formula; space group; system; method; remark; result
water-solvated [TiO(C₅H₇O₂)₂(H₂O)] complex; -; "distorted octahedral, singlet, ligand bound by 4 carbonyl O; ligand, in any protonation state: acetylacetonate"; B3LYP-D4/C-PCM with no outer waters; -; "bond length from Ti to the ligand's carbonyl O 2.007 Å; bond length from Ti to oxo 1.649 Å; bond length from Ti to water 2.739 Å"
wurtzite ZnO; P63mc; Ag on Zn's site next to a vacancy of Zn, net spin 0 μB at charge -1 and 1 μB at charge -2; r2SCAN; this method missed its lab check; "transition level above valence band (-1/-2) 0.72 eV; transition level below conduction band (-1/-2) 0.54 eV"
wurtzite CdSe; -; interstitial platinum; HSE06; "a lower state may be missing; a charge may not be stable; this method missed its lab check on levels"; "zero phonon line (electron capture at charge +1) 1.01 eV; relaxation energy (electron capture at charge +1) 0.55 eV; emission peak if radiative (electron capture at charge +1) 0.46 eV; emission width at 300 K (electron capture at charge +1) 0.40 eV"
adsorbed SiH₃SiHSiH₃ on CoSi(100) (mixed Co/Si termination, 13.7 Si/nm² preadsorbed); -; cell cross-section 1.17 nm^2; rev-vdW-DF2; -; "shortest bond from adsorbate Si to surface Si 2.35 Å; longest Si-H bond length within the adsorbate 1.50 Å; Si-Si bond length within the adsorbate 2.35 Å"
gas-phase silylation Ni(CH2CHCH2)Cp + Si2Cl6 → Ni(SiCl3)Cp + SiCl3CH2CHCH2; -; -; ωB97M-V//ωB97X-D3(BJ); "not checked against measurements; a far lower saddle may exist"; activation enthalpy at 298 K (from separated reactants, triplet path) 79.1 kJ/mol
α-cristobalite SiO2(101) with 4.9 single silanols per nm²; -; band of the antisymmetric Si-O stretch of O bonded to two Si (one mode per cell) at the reacting site before the step O-SiMe3* + [AlMe2(OiPr)]2 → O-Al2Me3(OiPr)2* + SiMe4 (earlier: SiMe3(NMe2) binds at O-H and loses NMe2 as HNMe2), 1.6 nm² cell; rev-vdW-DF2; -; mean length of the stretching bonds 1.640 Å
H-Ge(111) surface with each top Ge atom singly terminated; -; etch step (*Ge)SiHCl2 → *GeH + SiCl2(g) (SiCl2 leaving), supercell cross-section 1.25 nm²; transition-state theory on HSE06-D3(BJ)//r2SCAN+rVV10 with a CCSD(T) cluster correction; r2SCAN+rVV10 missed its lab check on barriers; "log10 of the rate constant of crossing the barrier in s⁻¹ (25 °C) -25.2; log10 of the rate constant of crossing the barrier in s⁻¹ (250 °C) -8.7; log10 of the rate constant of crossing the barrier in s⁻¹ (600 °C) 0.0"
RuTi; Pm3̄m; lanthanum diffusing by the vacancy mechanism, substitutional on the Ti site, paired with V_Ti; RPBE on r2SCAN geometries; not checked against measurements; solute-vacancy binding energy (positive if they attract) 0.63 eV
Ta2AlC; P63/mmc; Au migration by the vacancy mechanism, on Al's site, paired with a vacancy of Al; optB86b-vdW on r2SCAN geometries; "the same calculation in r2SCAN missed its lab check; diffusion in real samples may be far faster"; activation energy of diffusion with equilibrium vacancies (against bulk Al) 3.63 eV
beta-Ga₂O₃; -; strontium replacing gallium, charge +2, spin 3/2, on the Ga site with 6 O at a mean 2.00 Å, about Cs symmetry, nucleus: Ga with 4 O at 1.81 to 1.88 Å, 1.88 Å from the atom with the most spin, mean of 2 alike; r2SCAN on HSE06 geometries; "a lower, rearranged state exists; a state with opposed spins is lower; the ground state is unsure"; "quadrupole coupling eQVzz/h of ⁶⁹Ga 20.9 MHz; net spin on the atom (in its Voronoi cell) -0.004 electrons"
hydroxylated α-Al₂O₃(0001) (15.3 bridging OH/nm²); -; "C atom (bonded to O and 2 C; one of 6 alike) of intact adsorbed In(acac)3, areal coverage of 0.73 per square nanometer"; r2SCAN ΔSCF on r2SCAN+rVV10 geometries; "its lab check passed, but had no case like this; less sure, as electrons probably drifted into a level that the hole pulls down"; core-level C 1s binding energy (from the vacuum level of the adsorbate-free surface, calibrated to one measured line) 291.36 eV
scission of surface-bound CCHCHCHCCHCHC into surface-bound CHCHCHC and CCHCHC on Rh(111) predosed with O to 6.0 atoms/nm²; -; cell cross-section 1.01 nm^2; optB88-vdW//rev-vdW-DF2; "not checked against measurements; the layer rearranges into a higher form than its reference, and a lower one may exist"; reaction energy (each species adsorbed separately) 0.42 eV
Ru; P6₃/mmc; Mn impurity on the (0001) surface, Mn replacing one surface-layer Ru atom every 8.1 Å along the foot of the close-packed, square-faceted A step, on unreconstructed vicinal (011̄9) with alternating A and B steps an average of 10.5 Å apart; PBEsol; -; "height above the unrelaxed step edge -2.10 Å; offset from the unrelaxed step edge towards the lower terrace 1.55 Å; shortest Mn-Ru distance 2.60 Å"
NbSi₂; P6₂22; tantalum replacing niobium; r2SCAN; -; "Bader charge of Ta 0.94 e; magnetic moment of Ta 0 μB; relaxation volume -0.5 Å³; shortest Ta-Si distance 2.61 Å; shortest Ta-Nb distance 3.24 Å"
rutile TiO2; P42/mnm; Ru on Ti's site, charge +1, spin 3/2, about D2h symmetry, nucleus: Ti with 6 O at 1.90 to 2.00 Å, 3.01 Å from the atom with the most spin, mean of 2 alike; HSE06; -; "net spin on the atom (in its Voronoi cell) 0.000 electrons; net s spin on the atom (in its PAW sphere) 0.003 electrons; net p spin on the atom (in its PAW sphere) 0.003 electrons; net d spin on the atom (in its PAW sphere) -0.004 electrons"
a-Ga-Zn-O (cation ratio Ga:Zn = 5:1); -; O atom (neighbours Ga at 1.79 Å (which has 4 O), Zn at 1.96 Å (4 O), Zn at 1.99 Å (4 O), Zn at 2.38 Å (5 O)), quenched, defect-free, sample ID 6, 1 eV broadening applied, energy calibrant: measured ZnO peak; r2SCAN with half a core hole; "not checked against measurements; a learned potential made the glass"; "peak cross-section of the O K-edge absorption (1st of 2 peaks) 1.14 Mb; peak cross-section of the O K-edge absorption (2nd of 2 peaks) 1.11 Mb"
Si₂CN₄; Aea2; interstitial tungsten; r2SCAN; -; "distance from the W atom to its nearest neighbour, N (charge +3) 2.01 Å; distance from the W atom to its nearest neighbour, N (charge +2) 2.02 Å; distance from the W atom to its nearest neighbour, N (charge +1) 2.01 Å; distance from the W atom to its nearest neighbour, N (charge 0) 2.04 Å; distance from the W atom to its nearest neighbour, C (charge -1) 2.08 Å; distance from the W atom to its nearest neighbour, C (charge -3) 2.08 Å"
3C-SiC:Zn (F-43m, [Zn] = 1.5×10²¹ cm⁻³, 3.12% of C sites); -; periodically doped with neutral impurities, r2SCAN cell parameters from before doping, excluding SOC; HSE06 on r2SCAN geometries; "not checked against measurements; the valence band edge is ill-defined"; "mean energy of the minority-spin Zn p level in the conduction band (above the valence band edge) 2.40 eV; bottom of the minority-spin Zn p level in the conduction band (above the valence band edge) 2.40 eV; top of the minority-spin Zn p level in the conduction band (above the valence band edge) 2.40 eV; filling of the minority-spin Zn p level in the conduction band 0.0 %; share on Zn of the minority-spin Zn p level in the conduction band 27 %"
a-HfO₂/a-SiO₂ stack; -; "Si atom (bonded to 4 O at 1.59 to 1.67 Å; 2.2 Å from the defect's centre; 1.0 Å into the amorphous SiO2 from the interface) at interstitial H (charge +1; 0.1 Å into the amorphous SiO2 from the interface) in a stack"; PBEsol ΔSCF on HSE06 geometries; "atoms' shifts narrowly missed their lab check; one small model of the interface; the frozen core made Si's shifts 12% too large in test molecules"; "core-level Si 2p binding-energy shift (relative to the same atom without the defect) 0.96 eV; initial-state part of the Si 2p shift (relative to the same atom without the defect) 0.90 eV; final-state (screening) part of the Si 2p shift (relative to the same atom without the defect) 0.06 eV"
4H-SiC; P6₃mc; complex of beryllium replacing silicon and interstitial fluorine, 4H polytype, charge 0, spin 1/2, on the hexagonal site of Si, about Cs symmetry, nucleus: Si with 4 C at 1.85 to 1.91 Å, 1.85 Å from the atom with the most spin, mean of 2 alike; HSE06; the isotropic part lacks core polarization; "principal ²⁹Si hyperfine value (smallest in size) 29.2 MHz; principal ²⁹Si hyperfine value (middle in size) 30.0 MHz; principal ²⁹Si hyperfine value (largest in size) 31.2 MHz"
zinc-blende GaAs; -; interstitial tantalum, global-minimum configuration found for each charge state; r2SCAN; -; isotropic principal value of the elastic dipole (positive if it expands the crystal) (charge +2, Fermi level at the valence band top) 8.0 eV
YAG (Y3Al5O12); Ia-3d; Bi on Y's site; HSE06; a further charge may be stable; "highest stable charge 2 e; lowest stable charge 0.00 e"
amorphous In-Ga-Zn oxide (In:Ga:Zn = 3:2:1); -; "O atom (bonded to 1 In, 1 Ga and 1 Zn; 3.24 Å from the defect) at an O vacancy (charge 0; the missing O was bonded to 1 In, 1 Ga and 2 Zn; nearest metals In at 1.7 Å, Zn at 1.9 Å, Zn at 2.2 Å, Ga at 2.6 Å and In at 3.6 Å)"; r2SCAN; "such values missed their lab check; a learned potential made the glass; includes a lasting rearrangement of the glass"; "quadrupole coupling C_Q of ¹⁷O 4.59 MHz; field-gradient asymmetry η 0.69"
monoclinic ZrO₂; -; complex of carbon replacing oxygen and yttrium replacing zirconium, global-minimum configuration found for each charge state; HSE06; "the supercell may bias an open shell's anisotropy; not checked against measurements"; "slope of the formation energy with tensile biaxial strain in the (001) plane (charge 0) -235 meV/%; slope of the formation energy with tensile strain under uniaxial stress along [100] (charge 0) -107 meV/%"